DFT results

When a defect pair of Ga at the Al position and Li at the Al position in w-AlN (charge -1, spin 1/2, about Cs symmetry, nucleus: N with 3 Al at 1.88 to 1.89 Å and 1 Ga at 1.97 Å, 2.97 Å from the atom with the most spin) is calculated with HSE, the ¹⁴N principal hyperfine coupling constant (smallest in magnitude) is 0.95 MHz, the nitrogen-14 hyperfine interaction tensor eigenvalue with the middle absolute value is 1.01 MHz, the largest-magnitude principal value of the ¹⁴N hyperfine tensor is 8.41 MHz and the core-polarization contribution to the ¹⁴N isotropic hyperfine coupling constant is -2.33 MHz.